{"compound": "(01-12) Mo7Cr surface", "space_group": "No. 166", "method": "r2SCAN", "surface energy γ [J/m2]": 2.9}
{"compound": "(100) zinc-blende gallium arsenide surface", "space_group": "No. 216", "method": "r2SCAN", "surface energy γ [J/m2]": 1.0, "experiment": "GaAs (F-43m): surface energy = 0.73 J/m² (single crystal, (110) face, indentation bend fracture)"}
{"compound": "(111) CaCu2V2O8 surface", "space_group": "No. 14", "method": "r2SCAN", "surface energy γ [J/m2]": 0.6}
{"compound": "ZrSi2", "space_group": "Cmcm", "system": "(130) surface", "method": "r2SCAN", "surface energy γ [J/m2]": 1.6}
{"compound": "Sc2Pd5Ge3", "space_group": "Cmc21", "system": "(131) surface", "method": "r2SCAN", "surface energy γ [J/m2]": 1.3}
{"compound": "(101) LuSc3Mn4Si4 surface", "space_group": "No. 6", "method": "r2SCAN", "surface energy γ [J/m2]": 1.6}
{"compound": "(110) Zn6VO4(PO4)3 surface", "space_group": "No. 1", "method": "r2SCAN", "surface energy γ [J/m2]": 0.6}
{"compound": "BaAu", "space_group": "Pnma", "system": "(101) surface", "method": "r2SCAN", "surface energy γ [J/m2]": 0.5}
{"compound": "(001) V20Si4C7P surface", "space_group": "No. 35", "method": "r2SCAN", "surface energy γ [J/m2]": 2.8}
{"compound": "(20-1) AuSn7Ge16O48 surface", "space_group": "No. 5", "method": "r2SCAN", "surface energy γ [J/m2]": 0.9}
{"compound": "(21-1) orthorhombic NdVO3 surface", "method": "r²SCAN+U+rVV10", "surface energy γ [J/m2]": 1.7}
{"compound": "(100) AgMgInSe3 surface", "space_group": "No. 20", "method": "r²SCAN+rVV10", "surface energy γ [J/m2]": 0.6}
{"compound": "(310) ordered ZnSiSb1.5P0.5 surface", "space_group": "No. 5", "method": "r2SCAN", "surface energy γ [J/m2]": 0.7}
{"compound": "(001) LiSrAs surface", "space_group": "No. 62", "method": "r2SCAN", "surface energy γ [J/m2]": 0.7}
{"compound": "AgCuIn2Sn2S8", "space_group": "C2221", "system": "(001) surface", "method": "r²SCAN+rVV10", "surface energy γ [J/m2]": 0.6}
{"compound": "Cs2PtAs2", "space_group": "Cmcm", "system": "(130) surface", "method": "r2SCAN", "remark": "may be polar", "surface energy γ [J/m2]": 0.3}
{"compound": "(111) GdCoGa2 surface", "space_group": "No. 65", "method": "r2SCAN", "surface energy γ [J/m2]": 1.4}
{"compound": "(102) ordered Hg0.75Zn0.25Se surface", "space_group": "No. 121", "method": "r2SCAN", "surface energy γ [J/m2]": 0.2}
{"compound": "(12-3) Ti11O18 surface", "space_group": "No. 1", "method": "r2SCAN", "surface energy γ [J/m2]": 1.3}
{"compound": "(40-1) Cs5Bi4 surface", "space_group": "No. 12", "method": "r²SCAN+rVV10", "surface energy γ [J/m2]": 0.2}
{"compound": "(011) Ba2MgCu2 surface", "space_group": "No. 71", "method": "r2SCAN", "surface energy γ [J/m2]": 0.4}
{"compound": "(0001) Ca3Pd7B2 surface", "space_group": "No. 166", "method": "r2SCAN", "surface energy γ [J/m2]": 1.2}
{"compound": "La3Ge5", "space_group": "Fdd2", "system": "(011) surface", "method": "r2SCAN", "surface energy γ [J/m2]": 0.8}
{"compound": "Th3RuTe2", "space_group": "C2/m", "system": "(021) surface", "method": "r2SCAN", "surface energy γ [J/m2]": 0.9}
{"compound": "(20-21) Ti2Sn surface", "space_group": "No. 189", "method": "r2SCAN", "remark": "perhaps lowered by a distortion", "surface energy γ [J/m2]": 1.4}
{"compound": "(21-32) Zr5Sb3S surface", "space_group": "No. 193", "method": "r2SCAN", "surface energy γ [J/m2]": 1.2}
{"compound": "(0001) Ca10Si3O12(SO4)3F2 surface", "space_group": "No. 174", "method": "r2SCAN", "surface energy γ [J/m2]": 0.8}
{"compound": "W2MnB2", "space_group": "P4/mbm", "system": "(221) surface", "method": "r2SCAN", "surface energy γ [J/m2]": 3.4}
{"compound": "Ta2MoBe2", "space_group": "P4/mbm", "system": "(301) surface", "method": "r2SCAN", "surface energy γ [J/m2]": 3.3}
{"compound": "(100) CaMo2O4 surface", "space_group": "No. 227", "method": "r²SCAN+U", "surface energy γ [J/m2]": 1.4}
{"compound": "(11-1) ordered SrTa1.875Nb0.125O6 surface", "space_group": "No. 1", "method": "r2SCAN", "surface energy γ [J/m2]": 1.1}
{"compound": "CaCu2S2", "space_group": "P-3m1", "system": "(0001) surface", "method": "r2SCAN", "surface energy γ [J/m2]": 0.4}